First-principles data

3C-SiC (space group F$\bar{4}$3m, cubic), Au$_{\mathrm{i}}$, defect charge +1, carrier-phonon scattering not included by HSE06 (partly with r²SCAN force constants) + T-matrix and Boltzmann transport (remark: the same calculation in r2SCAN missed its lab check on dopants that give free carriers; the defect's scattering is probably a little low; rough, as it's largely extrapolated to long waves; from a small supercell, whose images affect the defect strongly) -> κ$_{lat}$(300 K) at a defect concentration of 1×10²¹ cm⁻³ 32.2 W/m·K